Calculated properties

Compound, Space group, Case, Theory, Remark, Result, measured
ZnN2H4Te, #4, -, HSE06 hybrid DFT, -, computed largest energy gap near the Fermi level 3.097 eV; computed HOMO-LUMO energy gap ΔE_HL 3.097 eV, -
La2WO6, Pmn21, -, r2SCAN meta-GGA, -, heat of formation -3.27 eV/atom, La2WO6 (phase not stated): formation enthalpy = -2807 kJ/mol
Sc3Al3N2O6, #12, "neutral V_N, supercell size: 28 atoms, reference: pure elements", AM05, doubtful: it includes the strain energy of another functional's geometry, ΔE_f 4.25 eV, -
Pd3Te3Se, #8, -, DFT (PBEsol), -, shear sound speed (polycrystalline) 1.762 km/s; elastic Debye temperature θ_D 211.5 K, -
TiWMo2Si8, P4/mmm, "neutral Si vacancy (next to 1 Mo, 5 Si and 4 Ti), 48-atom cell", optB88-vdW, -, "near-Fermi-level density of states (DOS, window half-width ≈ 0.4 eV) 0.301 states/eV per atom", -
Hf8C3N4, #12, "Sn_Hf (next to 1 C and 4 N), 1 out of 16", rMS-RPBEl, doubtful: it includes the strain energy of another functional's geometry, substitution energy 5.07 eV, -
CaY3Pt8, P3m1, "Ir substituting for Pt (site 2 of 4), 1 in 24", DFT (PBEsol), -, substitution energy 0.67 eV, -
(110) PdAgZnIn surface, #216, 4.5 Å thick film, DFT (PBEsol), -, surface formation energy 0.91 J/m², -
LaRuAsO, #129, -, r2SCAN meta-GGA, -, heat of formation -2.10 eV/atom, -
(11-20) CoNi3Cu4 surface, #160, 4.9 Å thick film, DFT (PBEsol), -, E_vac − E_F 4.55 eV, -
Pt2Si (diplatinum silicide), #139, "Bi_Pt, 1 out of 32", vdW-DF3-opt1, doubtful: it includes the strain energy of another functional's geometry, substitution energy 3.99 eV, -
CaLa2CoBi, #123, "neutral Ca_La, supercell size: 30 atoms, reference: pure elements", r²SCAN+rVV10, -, ΔE_f 0.54 eV, -